Calculated properties

1. Si (Ia-3), +1.5% uniaxial strain along [110]: spline MEAM (force field) E_strain 2.649 meV/atom, uniaxial tensile stress (negative in compression) 2.559 GPa
2. CoRh3Bi4P4 (No. 1), ε_biax = -3% in the (100) plane, all other strains zero: DFT (r2SCAN) (remark: doubtful) E_strain 34.66 meV/atom
3. tetragonal molybdenum digermanide, ε_biax = -2.4% in the (100) plane: PET-OMat-S (machine-learned potential) E_strain 19.11 meV/atom, ⟨σ∥⟩ (tension positive) -8.774 GPa
4. Sc3Y2Ga2N7 (No. 160), ε_biax = -1.2% in the (0001) plane: SevenNet-l3i5 (machine-learned potential) E_strain 4.082 meV/atom, ⟨σ∥⟩ (tension positive) -4.594 GPa
5. CdZn4S2Se3 (No. 44), ε_biax = -3% in the (100) plane, all other strains zero: DFT (PBEsol) (remark: doubtful: two programs disagree under PBEsol) E_strain 20.75 meV/atom
6. Pb3CdSe4 (No. 123), ε_biax = -1% in the (100) plane: r²SCAN-L E_strain 1.557 meV/atom, ⟨σ∥⟩ (tension positive) -0.971 GPa
7. InWN3 (No. 26), ε_biax = +3% in the (001) plane, all other strains zero: PET-OMAD-S (machine-learned potential) E_strain 24.71 meV/atom, ⟨σ∥⟩ (tension positive) 9.744 GPa
8. NbCo2NiSi5 (No. 156), uniaxial [1-100] strain of +1.5%: PET-MAD-S 1.6 (machine-learned potential) E_strain 2.182 meV/atom, uniaxial tensile stress (negative in compression) 3.406 GPa
9. Sc4Ir3 (No. 166), uniaxial [11-20] strain of -1%: PET-OMat-S (machine-learned potential) E_strain 0.621 meV/atom, uniaxial tensile stress (negative in compression) -1.075 GPa
10. Ti2FeIr2PdZnGa (No. 24), uniaxial [100] strain of +2.4%: DFT (r2SCAN) (remark: doubtful) E_strain 3.860 meV/atom, uniaxial tensile stress (negative in compression) 2.366 GPa
11. BaCuBiS3 (No. 11), uniaxial [010] strain of +1.5%: MACE-MPA-0 (machine-learned potential) E_strain 1.254 meV/atom, uniaxial tensile stress (negative in compression) 1.023 GPa
12. VNi (P4/mmm), -0.5% uniaxial strain along [001]: MACE-MPA-0 (machine-learned potential) E_strain 0.242 meV/atom, uniaxial tensile stress (negative in compression) -1.286 GPa